{"compound": "NbFe4Rh", "space_group": "F-43m, no. 216", "method": "DFT (r2SCAN)", "calculated Eg [eV]": 0.00}
{"compound": "SrPtIn4", "space_group": "Pmma, no. 51", "method": "DFT (r2SCAN)", "interband part of Im ε(ω) at a photon energy of 0.5 eV": 31, "interband part of Im ε(ω) at a photon energy of 0.75 eV": 29, "interband part of Im ε(ω) at a photon energy of 1 eV": 39, "interband part of Im ε(ω) at a photon energy of 1.25 eV": 45, "interband part of Im ε(ω) at a photon energy of 1.5 eV": 48, "interband part of Im ε(ω) at a photon energy of 2 eV": 29}